Calculated properties

Sc$_2$CrFe$_3$ (P6$_3$/mmc, hexagonal) by r2SCAN → Re(ε) at 633 nm 0.07, imaginary relative permittivity (2nk) at 633 nm 22
SrO2 (Immm) by r2SCAN → computed energy band gap 2.70 eV
Sc$_5$MgAs$_6$ (C2/m, monoclinic) by r2SCAN → C$_{abs}$/V of a small sphere in water (400–700 nm) 13 μm²/μm³, C$_{abs}$/V of a small sphere in water (700–1350 nm) 6.2 μm²/μm³
Ba2NbO(PO4)2F (P21) by r2SCAN → C$_{44}$ 48.7 GPa, C$_{55}$ 15.5 GPa, C$_{66}$ 22.0 GPa, C$_{15}$ 1.1 GPa, C$_{25}$ 3.0 GPa, C$_{35}$ 2.2 GPa
CuMn$_2$V$_3$(PO$_4$)$_6$ (P1, triclinic) by r²SCAN+U → ratio of bulk to shear moduli (K/G) 2.82, longitudinal sound velocity v$_L$ 7.49 km s⁻¹, transverse elastic wave velocity v$_t$ 3.68 km s⁻¹, mean sound velocity v$_m$ 4.13 km s⁻¹, Debye temp. 536 K, theoretical minimum κ$_L$ 1.6 W/(m·K)
Y$_3$InC (Pm$\bar{3}$m, cubic) by r2SCAN → C$_{abs}$/V of a small sphere in water (400–700 nm) 12 μm²/μm³, C$_{abs}$/V of a small sphere in water (700–1350 nm) 4.4 μm²/μm³
Ca$_2$IrBiN (P4/mmm, tetragonal) by r2SCAN → electric field gradient V$_{zz}$ at Ca -1.17 ×10²¹ V/m², quadrupole asymmetry parameter for calcium 0.32, size of the Ca NMR quadrupolar coupling C$_Q$ 1.15 MHz, highest nuclear quadrupole resonance frequency of calcium 0.244 MHz, electric field gradient V$_{zz}$ at Bi 45.2 ×10²¹ V/m², quadrupole asymmetry parameter for bismuth 0.00
Ca$_5$Al (Pnma, orthorhombic) by r2SCAN → enthalpy of formation -0.07 eV per atom
Zn$_2$MnSiO$_4$(OH)$_2$ (P2$_1$/c, monoclinic) by r²SCAN+U → occupation n_3d per Zn atom 9.9, zinc 3d band centre (filled states only, valence band top at zero) -5.91 eV, occupation n_3d per Mn atom 5.2, manganese 3d band centre (filled states only, valence band top at zero) -2.24 eV, occupation n_1s per H atom 0.3, hydrogen 1s band centre (filled states only, valence band top at zero) -7.05 eV
Ti$_5$PdZn$_2$ (I4/mmm, tetragonal) by r2SCAN → enthalpy of formation -0.23 eV per atom
CsBiCrCl$_6$ (C2, monoclinic) by r²SCAN+U+rVV10 → local magnetic moment on Cr 3.45 Bohr magnetons
Sr$_3$W$_2$N$_6$ (I4/mmm, tetragonal) by r2SCAN → Fermi-level density of states 0.097 per eV per atom
Ba$_5$Er$_2$Al$_2$ZrO$_{13}$ (P6$_3$/mmc, hexagonal) by r2SCAN → mean Bader charge on barium atoms 1.57 e, mean Bader charge on erbium atoms 2.17 e, mean Bader charge on aluminum atoms 2.55 e, mean Bader charge on zirconium atoms 2.61 e, mean Bader charge on oxygen atoms -1.53 e
Y4FeCl4 (C2/c) by r²SCAN+rVV10 → formation energy relative to the convex hull 37 meV/atom, E$_{coh}$ per atom 4.68 eV per atom, theoretical density 4.00 g/cc
Mg$_8$Rh$_2$In (C2/m, monoclinic) by r2SCAN → unscreened Drude ħω_p 4.70 eV, lowest of the three principal unscreened plasma energies 4.28 eV, lowest bulk plasmon energy 10.67 eV, plasmonic FOM (−Re ε/Im ε) at 633 nm 0.86, fraction of incident sunlight absorbed by an opaque specimen 28 %, luminous transmittance of a 10 nm thick film 24 %
Y$_6$CAs$_2$ (P2$_1$/c, monoclinic) by r2SCAN → C$_{46}$ -0.4 GPa
SrMnAsF (P4/nmm, tetragonal) by r2SCAN → occupation n_3d per Mn atom 5.5, manganese 3d band centre (filled states only, valence band top at zero) -2.95 eV, occupation n_4s per As atom 1.7, arsenic 4s band centre (filled states only, valence band top at zero) -10.72 eV, occupation n_4p per As atom 4.6, arsenic 4p band centre (filled states only, valence band top at zero) -2.51 eV
Ce$_4$TiO$_4$S$_4$ (C2/m, monoclinic) by r2SCAN → plasma frequency ω$_p$ 0.49 eV, rms Fermi velocity ⟨v_F²⟩^(1/2) 0.50 ×10⁵ m/s, product of resistivity and mean free path 130 ×10⁻¹⁶ Ω m², lowest free-carrier plasma energy 0.19 eV, maximum plasma energy ħω_p 0.75 eV, resistivity–mean free path product along the best axis 71.3 ×10⁻¹⁶ Ω m²
LiMgPS4 (I-4) by r2SCAN → size of the S NMR quadrupolar coupling C$_Q$ 32.5 MHz, highest nuclear quadrupole resonance frequency of sulfur 16.3 MHz
V$_2$SiTe$_4$ (P2$_1$/c, monoclinic) by r²SCAN+rVV10 → in-plane electron mass 1.8 m_0, electron DOS effective mass 4.0 m_0, effective DOS N$_c$ (T = 300 K) 2e+20 cm⁻³, ΔE to next CB (same spin) 0.00 eV, E$_{CBM}$(opposite spin) − E$_{CBM}$ 0.01 eV, m$_h$* 2.4 m_0
VNiPt$_2$ (P4/mmm, tetragonal) by r2SCAN → net magnetic moment μ 0.29 Bohr magnetons per atom
Mn5Rh6As (Immm) by r2SCAN → occupation n_4p per As atom 3.5, barycentre of the filled part of the As 4p band referenced to the Fermi energy -5.19 eV
Rb$_2$PdF$_5$ (P4/mmm, tetragonal) by r2SCAN → C$_{11}$ 37.5 GPa, C$_{12}$ 6.5 GPa, C$_{13}$ 11.7 GPa, C$_{33}$ 114 GPa, C$_{44}$ 9.3 GPa, C$_{66}$ 6.0 GPa
Ti5WRh4 (P4/mmm) by r2SCAN → interband contribution to ε$_2$ at 3 eV 18, interband contribution to ε$_2$ at 5 eV 13